DFT results

| compound | space group | system | theory | result |
|---|---|---|---|---|
| monoclinic ordered W0.5Mo0.5STe | Cm | - | r²SCAN+rVV10 | computed band gap 1.0 eV |
| tetragonal RuO2 | P42/mnm | V(O)×, 24-atom host supercell, Ru-rich regime | PBEsol | formation energy 2.2 eV |